1. TiO2 anatase, (001) film strained 50% of the way to the lattice of SrRuO3, space group I41/amd, the ideal anatase cell's axes a ≤ b: r²SCAN+rVV10 (remark: this method missed its lab check; r2SCAN+rVV10 missed a lab check of how strain shifts anatase's soft mode) soft-mode frequency along a 187 cm-1, soft-mode frequency along b 187 cm-1, soft-mode frequency along c 356 cm-1, soft-mode share of the ionic permittivity along a 0.94, soft-mode share of the ionic permittivity along b 0.94, soft-mode share of the ionic permittivity along c 1
2. MgO/BeO superlattice (rock salt, (001) orientation), 1 and 1 cation planes in turn, stress-free, space group P21, pseudocubic axes a ≤ b: DFT (PBEsol) (remark: the same calculation in r2SCAN+rVV10 missed its lab check; the rock-salt cell is probably only metastable) soft-mode frequency along a 227 cm-1, soft-mode frequency along b 313 cm-1, soft-mode frequency along c 393 cm-1, soft-mode share of the ionic permittivity along a 0.13, soft-mode share of the ionic permittivity along b 0.21, soft-mode share of the ionic permittivity along c 0.33
3. (001)-stacked superlattice of perovskite-structured SrTiO3 and SrSnO3, 1 and 1 cation planes in turn, stress-free, space group P1, pseudocubic axes a ≤ b: DFT (PBEsol) (remark: the same calculation in r2SCAN+rVV10 missed its lab check; functionals disagree on how polar it is; the cell is polar, so this may be a frozen ferroelectric's response; its symmetry isn't settled; omits the quantum motion that keeps real SrTiO3 non-polar) soft-mode frequency along a 116 cm-1, soft-mode frequency along b 86 cm-1, soft-mode frequency along c 148 cm-1, soft-mode share of the ionic permittivity along a 0.22, soft-mode share of the ionic permittivity along b 0.27, soft-mode share of the ionic permittivity along c 0.16
4. NdInO3 with the perovskite structure, stress-free, space group Pnma, pseudocubic axes a ≤ b ≤ c: r²SCAN+rVV10 (remark: this method missed its lab check) soft-mode frequency along a 112 cm-1, soft-mode frequency along b 148 cm-1, soft-mode frequency along c 148 cm-1, soft-mode share of the ionic permittivity along a 0.28, soft-mode share of the ionic permittivity along b 0.20, soft-mode share of the ionic permittivity along c 0.20